Relaxed structures from a DFT study of one F atom on free-standing monolayer h-BN with a Stone-Wales defect; the relaxed defect's two sides differ

They can include metastable forms, forms that only their symmetry keeps from distorting, and reference structures, such as a clean host or a free molecule. Many lattices were held, and may come from another functional. Learned potentials proposed many of the starting structures, and made any amorphous part.

A sheet (36 B, 1 F and 36 N atoms, net moment 1 μB), relaxed in r2SCAN+rVV10:
73
Lattice="14.9898 0 0 -7.4949 12.9816 0 0 0 14" pbc="T T F"
N 3.171 4.031 5.425
N 0.651 4.065 5.429
B 1.909 4.758 5.432
N 1.948 1.931 5.497
B 3.192 2.598 5.524
B 0.72 2.657 5.557
B 4.415 4.715 5.598
N 1.879 6.186 5.552
N 5.657 3.971 5.737
B -0.607 4.712 5.687
N 4.39 6.148 5.682
N -0.635 6.16 5.744
B 0.613 6.886 5.699
B 3.13 6.876 5.687
N 4.387 1.831 5.768
B 5.652 2.529 5.829
N -0.377 1.839 5.94
N -1.795 3.907 5.918
B 6.909 4.669 5.887
N 6.892 6.11 5.937
B 5.633 6.829 5.887
B -1.881 6.87 5.925
N 0.593 8.322 5.851
N 3.102 8.299 5.876
B 1.847 9.026 5.942
B 4.287 0.404 5.999
B 1.747 0.615 6.011
N 6.892 1.805 6.009
N 8.162 3.944 6.008
B 11.932 4.641 6.021
N -3.1 6.105 6.015
N -1.912 8.322 6.004
B -0.661 9.042 5.978
B 6.843 0.368 6.092
B 13.258 2.428 6.087
B 8.165 2.503 6.071
N 10.684 3.919 6.112
B 9.422 4.647 6.069
N 9.397 6.097 6.088
B 8.14 6.813 6.083
B 10.636 6.831 6.1
N 5.599 8.251 6.069
B -3.164 9.049 6.131
B 4.344 8.981 6.077
N -0.679 10.483 6.078
N 1.836 10.457 6.117
B -1.938 11.212 6.123
B 0.586 11.187 6.127
N -4.531 12.712 6.144
N -1.941 12.654 6.093
N 9.423 1.781 6.208
B 10.709 2.471 6.216
N -4.39 8.29 6.176
N 8.112 8.253 6.226
N -3.208 10.51 6.179
N 0.607 12.626 6.176
B 9.384 0.34 6.254
N 0.302 0.542 6.29
N 11.986 1.737 6.328
B 6.837 8.925 6.277
B 9.345 8.996 6.284
N 4.317 10.396 6.3
B 3.089 11.154 6.278
B -4.471 11.254 6.272
N -5.691 10.464 6.428
N 3.137 12.592 6.381
B 11.925 0.29 6.54
N 6.789 10.334 6.55
B 8.008 11.01 6.649
B 5.533 11.074 6.587
N 5.591 12.469 6.86
B 7 12.778 7.235
F 7.286 12.824 8.575

A sheet (36 B, 1 F and 36 N atoms, net moment 1 μB), relaxed in r2SCAN+rVV10:
73
Lattice="14.9898 0 0 -7.4949 12.9816 0 0 0 14" pbc="T T F"
N 6.788 10.252 5.728
B 5.545 11.007 5.905
B 6.827 8.858 5.96
N 5.572 8.182 6.122
N 4.294 10.36 6.053
B 7.924 11.064 6.051
N 5.698 12.426 6.144
N 8.109 8.212 6.157
B 4.322 8.932 6.178
B 9.314 8.999 6.294
N -5.751 10.474 6.302
B 3.084 11.149 6.314
B 7.102 12.526 6.303
B 5.621 6.793 6.446
B 8.139 6.786 6.374
N 1.815 10.444 6.403
N 6.887 6.078 6.488
N 9.397 6.08 6.513
N -4.418 8.294 6.492
N 3.081 8.267 6.45
B 1.831 9.014 6.509
B 0.573 11.181 6.55
N 3.15 12.558 6.499
B 9.416 0.306 6.615
B 9.43 4.635 6.633
B 10.621 6.834 6.567
B -3.201 9.058 6.609
N -3.257 10.524 6.637
N -0.707 10.487 6.624
B -4.545 11.251 6.596
N 0.605 12.615 6.617
N 12.018 1.735 6.714
N 9.446 1.758 6.707
B 10.732 2.451 6.699
N 8.174 3.927 6.704
N 10.697 3.912 6.694
B 6.918 4.655 6.713
N -3.112 6.115 6.734
B 3.127 6.87 6.749
N -1.939 8.333 6.715
N 0.578 8.321 6.706
B -0.685 9.048 6.682
B -1.971 11.215 6.684
B 6.847 0.357 6.757
N 6.903 1.794 6.844
B 8.188 2.482 6.76
B 11.927 4.654 6.79
N 4.384 6.135 6.754
B -1.899 6.885 6.809
N -1.958 12.656 6.783
B 12.012 0.19 6.879
B 4.281 0.406 6.944
N 0.256 0.651 6.866
B 13.229 2.459 6.907
N 5.666 3.972 6.943
B 0.611 6.902 6.925
N -4.573 12.726 6.861
B 5.67 2.529 6.987
N -1.789 3.936 6.963
B 4.431 4.732 7.024
N -0.64 6.181 6.992
N 1.886 6.205 7.038
B 1.775 0.66 7.093
N 4.397 1.842 7.138
N -0.35 1.872 7.107
B -0.607 4.75 7.137
N 3.195 4.076 7.341
B 1.937 4.808 7.31
B 3.231 2.644 7.385
B 0.763 2.731 7.449
N 0.671 4.123 7.435
N 1.983 1.989 7.539
F 4.768 12.913 8.272

A sheet (36 B, 1 F and 36 N atoms, net moment 1 μB), relaxed in r2SCAN+rVV10:
73
Lattice="14.9898 0 0 -7.4949 12.9816 0 0 0 14" pbc="T T F"
N 6.793 10.255 5.564
B 5.55 10.994 5.657
B 6.834 8.856 5.783
N 4.299 10.347 5.774
B 7.936 11.081 5.845
N 5.669 12.437 5.812
N 5.578 8.176 5.909
B 4.329 8.914 5.931
N 8.112 8.216 5.978
B 3.096 11.127 5.985
B 7.095 12.56 6.002
B 11.969 0.266 6.085
B 9.32 9.013 6.1
N 1.836 10.44 6.138
N -5.744 10.485 6.097
N 3.171 12.576 6.081
B 5.62 6.779 6.213
B 8.139 6.787 6.172
N 3.088 8.255 6.193
B 1.843 9.001 6.249
B 9.403 0.318 6.26
N 6.888 6.073 6.265
N 9.398 6.078 6.3
B 10.623 6.837 6.345
N -4.412 8.293 6.274
N -0.684 10.477 6.345
B 0.585 11.172 6.264
N 0.622 12.612 6.309
N 12.019 1.714 6.352
N 9.444 1.757 6.369
B 10.719 2.455 6.39
N 8.171 3.922 6.446
N 10.694 3.905 6.442
B 9.424 4.634 6.393
N -1.922 8.32 6.449
N 0.592 8.31 6.439
B -0.67 9.037 6.411
B -3.186 9.054 6.359
N -3.23 10.509 6.37
B -1.955 11.208 6.403
B -4.514 11.267 6.378
B 6.848 0.35 6.457
N 6.901 1.787 6.549
B 8.171 2.481 6.462
B 6.908 4.647 6.465
B 11.925 4.652 6.538
N -3.109 6.108 6.491
N 4.38 6.115 6.485
B 3.129 6.849 6.48
B -1.888 6.874 6.549
N -1.937 12.646 6.488
N 0.227 0.693 6.566
B 13.245 2.463 6.599
N -4.521 12.705 6.638
B 4.28 0.387 6.681
B 5.651 2.512 6.721
N -1.795 3.92 6.701
N 5.661 3.958 6.676
B 4.417 4.704 6.748
N -0.632 6.163 6.719
B 0.621 6.886 6.652
N -0.351 1.881 6.828
N 1.889 6.188 6.76
N 4.395 1.825 6.903
B -0.591 4.731 6.877
B 1.939 4.787 7.041
N 3.184 4.047 7.059
B 3.204 2.603 7.181
N 0.675 4.107 7.186
B 1.757 0.489 7.279
B 0.794 2.708 7.266
N 1.977 1.964 7.467
F -6.136 12.767 8.436

A sheet (36 B, 1 F and 36 N atoms, net moment 1 μB), relaxed in r2SCAN+rVV10:
73
Lattice="14.9898 0 0 -7.4949 12.9816 0 0 0 14" pbc="T T F"
F 7.295 12.834 5.428
B 7.002 12.781 6.768
N 5.592 12.471 7.134
B 8.008 11.011 7.346
N 6.789 10.334 7.436
B 5.533 11.074 7.398
B 11.926 0.291 7.455
N -5.692 10.465 7.569
N 3.136 12.593 7.608
B 9.384 0.341 7.734
N 0.3 0.54 7.721
N 11.986 1.738 7.671
B 6.837 8.925 7.71
B 9.345 8.997 7.711
N 4.316 10.396 7.681
B 3.089 11.154 7.706
B -4.472 11.255 7.725
N 9.422 1.782 7.782
B 10.709 2.472 7.779
N -4.39 8.291 7.82
N 8.112 8.254 7.765
N -3.208 10.511 7.814
N 0.607 12.627 7.809
B 6.843 0.369 7.894
B 13.257 2.428 7.917
B 8.165 2.503 7.917
N 10.684 3.92 7.885
B 9.422 4.649 7.924
N 9.397 6.098 7.907
B 8.14 6.814 7.91
B 10.636 6.832 7.896
N 5.599 8.251 7.916
B 4.344 8.982 7.907
B -3.164 9.05 7.863
N -0.679 10.484 7.91
N 1.835 10.458 7.867
B -1.939 11.213 7.867
B 0.585 11.188 7.859
N -4.532 12.713 7.854
N -1.941 12.656 7.894
B 4.287 0.405 7.994
B 1.747 0.615 7.993
N 6.891 1.806 7.977
N 8.162 3.945 7.982
B 11.932 4.641 7.978
N -3.1 6.106 7.983
N -1.912 8.323 7.989
B -0.662 9.042 8.013
B 1.847 9.027 8.045
N -0.379 1.839 8.07
N -1.795 3.908 8.083
B 6.909 4.67 8.103
N 6.892 6.111 8.054
B 5.632 6.83 8.101
B -1.881 6.871 8.071
N 0.593 8.323 8.14
N 3.102 8.3 8.11
N 4.387 1.832 8.223
B 5.651 2.53 8.159
N 5.657 3.972 8.252
B -0.607 4.713 8.312
N 4.39 6.15 8.307
N -0.635 6.16 8.252
B 0.613 6.887 8.294
B 3.13 6.877 8.302
B 0.72 2.658 8.448
B 4.416 4.717 8.392
N 1.879 6.188 8.44
N 1.949 1.931 8.505
B 3.192 2.599 8.471
N 3.171 4.032 8.568
N 0.651 4.066 8.572
B 1.91 4.759 8.564

A sheet (36 B, 1 F and 36 N atoms, net moment 1 μB), relaxed in r2SCAN+rVV10:
73
Lattice="14.9898 0 0 -7.4949 12.9816 0 0 0 14" pbc="T T F"
F -1.252 2.416 5.705
N 6.778 10.25 6.495
B 5.538 11.007 6.623
B 6.822 8.857 6.739
B 7.922 11.071 6.743
N 4.29 10.354 6.77
N 5.676 12.445 6.775
N 5.569 8.184 6.91
N 8.104 8.218 6.918
B 4.32 8.926 6.946
B 7.106 12.55 6.923
B 11.955 0.293 7.018
B 9.314 9.006 7.021
N -5.752 10.484 7.001
B 3.085 11.136 6.981
B 13.293 2.483 7.052
B 8.137 6.789 7.124
N 1.824 10.447 7.15
N 3.157 12.576 7.052
B 9.4 0.326 7.23
N 11.986 1.715 7.225
N 9.395 6.085 7.231
B 5.618 6.791 7.225
N -4.419 8.301 7.208
N 3.082 8.267 7.235
N 9.434 1.762 7.331
B 10.727 2.453 7.306
N 10.692 3.912 7.334
B 9.433 4.635 7.32
N 6.884 6.083 7.252
B 10.622 6.838 7.278
B 1.832 9.012 7.281
B -3.198 9.059 7.317
N -3.25 10.525 7.332
N -0.7 10.488 7.345
B 0.575 11.181 7.263
B -4.536 11.255 7.282
N 0.609 12.618 7.293
B 6.849 0.361 7.441
B 8.179 2.489 7.429
N 8.17 3.93 7.405
B 6.915 4.657 7.45
B 11.938 4.652 7.421
N -3.115 6.122 7.427
N -1.936 8.336 7.435
B -0.682 9.046 7.419
B -1.966 11.215 7.385
N 0.296 0.653 7.497
N 6.901 1.796 7.527
N -1.79 3.946 7.52
N 4.38 6.132 7.525
B -1.899 6.882 7.519
B 3.123 6.864 7.523
N 0.58 8.323 7.472
N -4.554 12.726 7.546
N -1.949 12.656 7.475
B 4.293 0.406 7.643
B 5.668 2.529 7.699
N 5.664 3.971 7.68
N -0.644 6.178 7.713
B 0.604 6.895 7.675
B 1.801 0.654 7.782
N -0.323 1.824 7.789
B -0.626 4.731 7.78
B 4.425 4.725 7.775
N 1.88 6.196 7.789
N 4.402 1.837 7.856
B 1.924 4.79 8.032
B 3.232 2.632 8.124
N 0.66 4.096 8.115
N 3.189 4.063 8.079
B 0.768 2.707 8.178
N 1.991 1.966 8.295

A sheet (36 B, 1 F and 36 N atoms, net moment 1 μB), relaxed in r2SCAN+rVV10:
73
Lattice="14.9898 0 0 -7.4949 12.9816 0 0 0 14" pbc="T T F"
F 0.268 2.626 5.272
B 0.69 2.707 6.617
N 1.995 1.954 6.865
B 3.209 2.619 7.15
N 0.671 4.101 7.147
N 3.186 4.053 7.267
B 1.911 4.765 7.34
B 1.803 0.712 7.48
N 4.395 1.836 7.465
N -0.345 1.875 7.463
B -0.573 4.722 7.466
B 5.656 2.524 7.631
N -1.797 3.916 7.621
B 4.41 4.707 7.6
B 4.289 0.41 7.671
B 13.245 2.463 7.715
N 5.661 3.965 7.671
N -0.633 6.158 7.677
N 1.878 6.169 7.674
N 0.289 0.737 7.839
N 6.902 1.793 7.789
B 11.93 4.65 7.79
B -1.886 6.872 7.817
B 0.616 6.876 7.758
N -4.557 12.744 7.768
N -1.943 12.655 7.84
B 6.85 0.358 7.871
B 8.174 2.487 7.872
B 10.719 2.461 7.933
N 8.171 3.928 7.893
N 10.693 3.909 7.886
B 9.425 4.639 7.942
B 6.908 4.653 7.877
N -3.111 6.11 7.85
N 4.375 6.114 7.888
B 3.117 6.84 7.912
N -1.928 8.326 7.911
N 0.585 8.311 7.945
B -1.959 11.215 7.936
N 12.016 1.72 7.966
N 9.443 1.762 7.956
N 9.396 6.084 8.036
B 10.624 6.837 7.994
B -0.674 9.038 7.953
B -3.191 9.061 7.989
N -3.244 10.528 7.974
N -0.691 10.484 7.999
B -4.529 11.275 8.006
N 0.62 12.617 8.014
B 9.405 0.324 8.059
N 6.887 6.079 8.075
B 5.615 6.781 8.134
N -4.414 8.299 8.069
B 1.837 9.002 8.112
B 0.582 11.177 8.069
B 11.974 0.275 8.218
B 8.137 6.79 8.163
N 3.082 8.256 8.17
B 9.319 9.012 8.243
N 1.832 10.447 8.195
N 3.174 12.582 8.226
N -5.745 10.491 8.26
B 3.094 11.135 8.325
B 7.124 12.588 8.347
N 5.577 8.184 8.417
N 8.11 8.223 8.352
B 4.326 8.922 8.394
B 6.83 8.864 8.53
N 4.302 10.359 8.521
B 7.936 11.091 8.495
N 5.687 12.453 8.471
B 5.551 11.012 8.624
N 6.79 10.267 8.728

A sheet (36 B, 1 F and 36 N atoms, net moment 1 μB), relaxed in r2SCAN+rVV10:
73
Lattice="14.9898 0 0 -7.4949 12.9816 0 0 0 14" pbc="T T F"
F -6.67 11.777 5.522
B 8.072 11.051 6.69
N 6.795 10.291 6.759
B 5.546 11.006 6.923
B 6.848 8.913 7.134
N 4.295 10.359 7.093
N 5.632 12.44 7.139
N 5.598 8.229 7.34
N 8.119 8.246 7.332
B 4.334 8.942 7.321
N -5.698 10.473 7.33
B 3.094 11.139 7.318
B 11.941 0.283 7.425
B 9.341 9.019 7.437
N 3.154 12.588 7.403
B 7.001 12.572 7.413
B 8.149 6.818 7.548
N 1.836 10.453 7.501
B 9.395 0.335 7.586
B 5.64 6.827 7.634
N 3.098 8.281 7.61
B 1.847 9.017 7.642
B -4.504 11.245 7.631
B 0.587 11.185 7.619
N 0.616 12.626 7.639
N 12.01 1.715 7.713
N 9.443 1.772 7.701
B 10.727 2.464 7.742
N 6.9 6.107 7.662
N 9.406 6.098 7.671
B 10.637 6.843 7.724
N -4.398 8.3 7.656
B -3.174 9.057 7.732
N -3.218 10.516 7.724
N -0.679 10.489 7.717
B 6.85 0.367 7.775
B 8.181 2.501 7.789
N 8.178 3.942 7.792
N 10.699 3.916 7.803
B 6.922 4.675 7.825
B 9.435 4.651 7.753
N -1.913 8.329 7.836
N 0.598 8.325 7.836
B -0.663 9.046 7.797
B -1.946 11.214 7.754
N -1.938 12.658 7.811
N 6.908 1.804 7.856
B 11.94 4.649 7.904
N -3.098 6.112 7.867
N 4.401 6.155 7.901
B -1.879 6.881 7.931
B 3.14 6.877 7.894
N -4.541 12.71 7.883
B 4.29 0.404 7.954
N 0.283 0.543 7.983
B 13.271 2.434 7.968
B 5.669 2.536 8.01
N 5.672 3.981 8.01
B 0.625 6.898 8.04
B 1.776 0.619 8.104
N 4.405 1.841 8.132
N -1.785 3.916 8.056
B 4.436 4.737 8.105
N -0.626 6.175 8.096
N 1.898 6.205 8.147
N -0.365 1.865 8.187
B -0.592 4.735 8.221
B 3.226 2.633 8.36
B 0.753 2.702 8.44
N 3.199 4.066 8.365
B 1.938 4.793 8.363
N 1.984 1.973 8.478
N 0.68 4.108 8.47

A sheet (36 B, 1 F and 36 N atoms, net moment 1 μB), relaxed in r2SCAN+rVV10:
73
Lattice="14.9898 0 0 -7.4949 12.9816 0 0 0 14" pbc="T T F"
N 0.657 4.057 5.71
N 1.943 1.915 5.815
B 0.718 2.647 5.817
N 3.17 4.024 5.77
B 1.914 4.755 5.755
B 3.185 2.588 5.866
B -0.606 4.703 5.948
B 4.413 4.715 5.936
N 1.888 6.184 5.887
N -0.628 6.15 6.023
N 4.394 6.152 6.014
B 0.621 6.88 6.015
B 3.138 6.88 6.029
N -0.4 1.816 6.109
N 4.376 1.82 6.117
N -1.8 3.896 6.148
N 5.65 3.965 6.065
B 5.64 2.522 6.163
B 11.929 4.63 6.247
B 6.904 4.667 6.179
N -3.096 6.092 6.243
N 6.892 6.11 6.215
B 5.639 6.841 6.189
B -1.875 6.859 6.186
N 0.603 8.315 6.181
N 3.115 8.305 6.229
B 4.27 0.389 6.338
B 1.717 0.593 6.311
N 6.881 1.798 6.327
B 13.243 2.419 6.314
N 8.155 3.939 6.28
N 10.677 3.913 6.339
B 9.416 4.643 6.309
N 9.396 6.091 6.316
B 8.14 6.813 6.338
B 10.64 6.816 6.323
N -1.902 8.309 6.285
B -0.653 9.032 6.289
B 1.856 9.022 6.29
B 6.83 0.36 6.414
B 8.154 2.499 6.361
N -4.377 8.27 6.41
N 5.614 8.269 6.372
B -3.155 9.034 6.406
B 4.36 8.995 6.428
N -0.674 10.474 6.396
B -1.936 11.2 6.438
N -1.952 12.644 6.424
N 0.246 0.517 6.52
N 9.411 1.777 6.488
B 10.696 2.468 6.467
N 8.118 8.25 6.503
N -3.2 10.493 6.486
N 1.845 10.453 6.467
B 0.589 11.179 6.457
N 0.596 12.62 6.494
N -4.553 12.689 6.483
B 9.367 0.338 6.56
N 11.969 1.731 6.578
B 6.852 8.948 6.594
B 9.365 8.968 6.57
B -4.466 11.226 6.629
B 3.098 11.151 6.637
N 4.344 10.411 6.687
N 3.116 12.591 6.71
N -5.651 10.403 6.841
B 11.884 0.299 6.861
N 6.823 10.338 6.982
B 5.571 11.094 6.998
B 8.087 10.876 7.319
N 5.554 12.508 7.257
B 14.302 0.184 7.583
F 8.072 11.865 8.29

A sheet (36 B, 1 F and 36 N atoms, net moment 1 μB), relaxed in r2SCAN+rVV10:
73
Lattice="14.9898 0 0 -7.4949 12.9816 0 0 0 14" pbc="T T F"
B 4.367 0.365 5.934
B 6.868 0.365 5.9
B 9.366 0.363 5.916
N 6.868 1.805 5.912
N 9.367 1.805 5.925
B 5.617 2.526 5.942
B 8.118 2.526 5.924
N 8.118 3.968 5.938
N -4.374 8.295 5.941
N -1.875 8.295 5.938
B -3.125 9.016 5.93
B -0.626 9.016 5.93
B 1.87 9.015 5.942
B 9.367 9.015 5.949
N -3.126 10.458 5.915
N -0.628 10.461 5.905
N 1.871 10.46 5.919
N 4.369 10.459 5.944
B -4.375 11.179 5.941
B -1.878 11.179 5.904
B 0.621 11.182 5.906
B 3.122 11.181 5.93
N -1.88 12.625 5.901
N 0.621 12.624 5.898
N 3.12 12.623 5.932
B 11.864 0.367 5.975
N 4.37 1.807 5.953
N 11.863 1.804 5.99
B 10.621 2.524 5.961
N 5.618 3.969 5.968
N 10.618 3.968 5.977
B 4.363 4.688 6.02
B 6.869 4.689 5.953
B 9.37 4.687 5.954
B 11.872 4.686 6.024
N -3.123 6.13 5.986
N -0.626 6.134 6.02
N 1.871 6.133 6.031
N 4.37 6.132 6
N 6.868 6.131 5.961
N 9.368 6.131 5.955
B -1.871 6.849 5.978
B 0.62 6.853 6.005
B 3.119 6.851 5.994
B 5.617 6.851 5.973
B 8.117 6.853 5.955
B 10.62 6.851 5.958
N 0.622 8.297 5.953
N 3.12 8.295 5.958
N 5.619 8.295 5.962
N 8.118 8.295 5.955
B 4.368 9.017 5.954
B 6.869 9.017 5.964
N -5.624 10.459 5.961
N 6.867 10.458 5.981
B 5.619 11.18 5.973
B 8.116 11.186 6.003
N -4.377 12.622 5.952
N 5.619 12.622 5.999
B 1.869 0.361 6.051
B 14.36 0.374 6.098
N 1.882 1.798 6.149
B 3.119 2.528 6.058
B 13.124 2.516 6.104
N -1.873 3.966 6.11
N 3.121 3.968 6.09
B -0.607 4.684 6.133
B 1.853 4.685 6.134
N -6.873 12.62 6.067
N -0.64 1.796 6.212
N 0.623 3.985 6.253
B 0.625 2.52 6.667
F 0.698 2.431 8.102
